Simulation summary

Compound; Symmetry; Functional; Result
Co2Ni4Cu; R-3m; r2SCAN meta-GGA; "plasma frequency 6.91 eV; rms Fermi velocity 4.66 ×10⁵ m/s; resistivity times mean free path 5.95 ×10⁻¹⁶ Ω m²; lowest plasma frequency 5.54 eV; highest plasma frequency 7.51 eV; resistivity times mean free path along best axis 4.68 ×10⁻¹⁶ Ω m²"
Y5PtAg2; Pbam; r2SCAN meta-GGA; "mean Bader charge (Y) 1.45 e; mean Bader charge (Pt) -3.00 e; mean Bader charge (Ag) -2.12 e"
K3Ce3PuO8; R-3m; r²SCAN+U shifted to the HSE06 gap; "theoretical onset above band gap 0.00 eV; onset of direct absorption at 10 per μm 2.14 eV; direct absorption at 589 nm 0.62 per μm; efficiency of an ideal solar cell 0.5 μm thick by direct absorption 12.6 %"
C17H13N3OS; P2_1/m; r²SCAN+rVV10; volume 10.0 Å³ per atom
ZnH2Cl2; P4_2/mmc; r²SCAN+rVV10; "electron mass (in the ab plane) 0.52 m_e; electron mass (along c) 3.0 m_e"
Pr8B7Cl7; P-1; r2SCAN meta-GGA; "absorption of a small sphere in water (400 to 700 nm) 17 μm²/μm³; absorption of a small sphere in water (700 to 1350 nm) 6.9 μm²/μm³"
RbKCoO3; P2_1/m; HSE06 hybrid DFT; theoretical band gap 2.27 eV
SrCa2IrO6; P21/c; r2SCAN meta-GGA; volume 13.7 Å³ per atom